First-principles data

Task: estimate the r²SCAN+D4 result for C3Cl3N3 (space group C2/c, No. 15) (pressure: 8 GPa).
Answer: electron band mass 2.61 m₀

Task: estimate the DFT (PBEsol) result for CsCuF6 (space group R-3, No. 148) (using the CsAuF6 cell parameters) (remark: doubtful).
Answer: electron band mass 3.82 m₀

Task: estimate the r²SCAN+D3(BJ) result for Bi3SbSTe5 (space group R3m).
Answer: electron band mass 0.20 m₀

Task: estimate the SCAN result for AlAs2In2P (space group P3m1, No. 156) (pressure: 1.5 GPa).
Answer: electron band mass 0.07 m₀

Q: What does DFT (PBEsol) give for yttrium chromite (YCrO3) (space group Pnma, No. 62) (-0.8% axial strain in the [100] direction) (remark: not the ground state; doubtful: the result may have an error that comes from the set-up or the analysis)?
A: The electron band mass is 1.27 m₀.

Task: estimate the DFT (PBEsol) result for As2BK3 (space group C2/c, No. 15).
Answer: electron band mass 0.52 m₀

Q: What does vdW-DF-cx give for BaH5RhSr (space group Imm2, No. 44) (-1.2% axial strain in the [100] direction)?
A: The electron band mass is 0.65 m₀.

Q: What does DFT (r2SCAN) give for C4H5F2NO2 (space group P21/c, No. 14) (pressure: 4.5 GPa)?
A: The electron band mass is 2.75 m₀.

Task: estimate the hybrid DFT (HSE06) result for Hg3AsCl3 (space group Pm).
Answer: electron band mass 0.16 m₀

Q: What does DFT (PBEsol) give for hafnium orthosilicate (HfSiO4) (space group Cmmm, No. 65) (under biaxial strain of -2.4% in the (010) plane)?
A: The electron band mass is 0.58 m₀.

Q: What does GAM give for Bi4As2Se3 (space group P-3m1)?
A: The electron band mass is 0.11 m₀.

Q: What does DFT (PBEsol) give for bismuth tetroxide (BiO2) (space group C2/c, No. 15)?
A: The electron band mass is 0.61 m₀.

Task: estimate the rSCAN result for MgNa2S4Sn (space group P-42m, No. 111) (using the MgAg2SnS4 cell parameters).
Answer: electron band mass 0.32 m₀

Q: What does DFT (LDA) give for FNbO3Tl2 (space group I4mm, No. 107) (remark: doubtful: it relaxed to a cell whose proportions differ from the given one's by over 8%)?
A: The electron band mass is 0.41 m₀.

Q: What does hybrid DFT (HSE06) give for strontium dicarbide (SrC2) (space group C2/m, No. 12)?
A: The electron band mass is 0.51 m₀.

Task: estimate the SCC-DFTB+LJ (tight binding) result for C14H8S2 (space group P21/c, No. 14).
Answer: electron band mass 6.41 m₀